HSE06 predicts that CdAs₂O₆ (P3̄1m) has a magnetic moment of 0.00 μB/atom.
r2SCAN+rVV10 predicts that Hg₄GeTe₅ (P2₁) has a magnetic moment of 0.00 μB/atom.
PBEsol gives Ni4ZnGa3Pb (P4/nmm) a magnetic moment of 0.00 μB/atom.
r2SCAN+rVV10 gives Na₂Ca₂Th₃N₆ (R3̄m) a magnetic moment of 0.00 μB/atom.
r²SCAN gives Ti₃Mo₂Tc₂ (I4/mmm) a magnetic moment of 0.00 μB/atom.
r²SCAN gives ZrPd₆Zn (P4/mmm) a magnetic moment of 0.00 μB/atom.
r2SCAN+rVV10 predicts that TlGaSe₂ (I4/mcm) has a magnetic moment of 0.00 μB/atom.
r2SCAN+rVV10 gives AgAl₃V₂O₁₀ (R3̄m) a magnetic moment of 0.00 μB/atom.
r²SCAN predicts that La₃V₂O₇ (C2/m) has a magnetic moment of 0.00 μB/atom.
r²SCAN gives CaGd3LuSi3O13 (P63) (remark: the magnetic order is undecided) a magnetic moment of 0.00 μB/atom.
r²SCAN gives Mo₂GaB₂ (Pmmn) a magnetic moment of 0.00 μB/atom.
r²SCAN predicts that ordered Mn₂Ge₀.₅Si₀.₅ (P2/m) has a magnetic moment of 0.00 μB/atom.